{"formula": "LiAlP₂", "sg": "C222₁", "xc": "r2SCANh", "formation energy [eV per atom]": -0.40}
{"formula": "Sr2CuO2Br2", "sg": "I4/mmm", "xc": "r2SCAN+rVV10", "bulk modulus [GPa]": 45}
{"formula": "Gd2CI", "sg": "R-3m", "xc": "r2SCAN meta-GGA", "bulk modulus [GPa]": 66}
{"formula": "Fe₂RhIrAl", "sg": "I4mm", "xc": "r2SCAN meta-GGA", "volume [Å³ per atom]": 13.2}
{"formula": "Re₃MnRu", "sg": "C2/m", "xc": "r2SCAN meta-GGA", "energy above competing phases [meV/atom]": 60, "states at Fermi level [per eV per atom]": 0.81}
{"formula": "Ca₃SiN₃", "sg": "R3̄", "xc": "r2SCAN meta-GGA", "shear modulus [GPa]": 61, "Young's modulus [GPa]": 151}
{"formula": "LiPdH", "sg": "P4/mmm", "xc": "DFT (PBE)", "density [g/cm³]": 6.17, "energy above competing phases [meV/atom]": -23, "cohesive energy [eV/atom]": 2.94, "states at Fermi level [per eV per atom]": 0.18}
{"formula": "Pb₂MnF₆", "sg": "I4/mmm", "xc": "PET-OMat, harmonic (on a structure that the potential relaxed and DFT didn't)", "lowest optical phonon at Γ (negative if imaginary) by a learned potential [cm⁻¹]": -88, "highest phonon at Γ without the LO shift by a learned potential [cm⁻¹]": 514, "lowest phonon among the waves that double the cell (negative if imaginary) by a learned potential [cm⁻¹]": -127, "most imaginary phonon (negative, or 0 if there is none) by a learned potential [cm⁻¹]": -127, "top of the phonon spectrum by a learned potential [cm⁻¹]": 533}
{"formula": "Si2N3H", "sg": "Cmc21", "xc": "r2SCAN meta-GGA", "electronic permittivity by r2SCAN": 3.60}
{"formula": "LaMoN₃", "sg": "R3c", "xc": "r2SCAN meta-GGA", "density [g/cm³]": 7.00, "cohesive energy [eV/atom]": 5.88}
{"formula": "Rb₂TiNbSe₆", "sg": "Cm", "xc": "r2SCAN+rVV10", "volume [Å³ per atom]": 27.6}
{"formula": "Rb2Co2O5", "sg": "Cccm", "xc": "r2SCAN+U", "magnetic moment [μB per atom]": 0.00}
{"formula": "LaPt₂Sn₂", "sg": "P4/nmm", "xc": "DFT (PBE)", "magnetic moment [μB per atom]": 0.00}
{"formula": "Sm₃Rh₂", "sg": "R3̄", "xc": "DFT (PBE)", "remark": "4f moments left out", "magnetic moment [μB per atom]": 0.00}
{"formula": "beryllia", "sg": "Cmc2₁", "xc": "an optimally tuned hybrid", "computed band gap [eV]": 10.92, "observed": "BeO (P63mc): band gap = 10.6 eV"}
{"formula": "MgTiBr₄", "sg": "R3̄m", "xc": "r2SCAN+rVV10", "largest atomic moment [μB]": 1.52, "magnetisation [T]": 0.00}
{"formula": "Cu₄ZnFeGe₂S₈", "sg": "Amm2", "xc": "r2SCAN meta-GGA", "volume [Å³ per atom]": 18.5}
{"formula": "Sr2NdFe3O9", "sg": "P-3c1", "xc": "r2SCAN+U", "volume [Å³ per atom]": 11.5}
{"formula": "ZrNiAs", "sg": "Pnma", "xc": "r2SCAN meta-GGA", "shear modulus [GPa]": 76, "Young's modulus [GPa]": 200}
{"formula": "Na₂Li₃(N₃)₅", "sg": "P1̄", "xc": "r2SCAN meta-GGA", "volume [Å³ per atom]": 12.0}
{"formula": "LiVMoO₆", "sg": "P2", "xc": "r2SCAN+U", "volume [Å³ per atom]": 19.7}
{"formula": "Mo3S4", "sg": "Pbam", "xc": "r2SCAN meta-GGA", "formation energy [eV per atom]": -0.63}
{"formula": "MnIn₃P₄", "sg": "I4̄2m", "xc": "r2SCAN meta-GGA", "volume [Å³ per atom]": 24.4}
{"formula": "M-yttrium tantalate", "sg": "C2/c", "xc": "DD-r2SCANH with spin-orbit coupling", "excess of the least direct gap over the band gap by DD-r2SCANH [eV]": 0.17}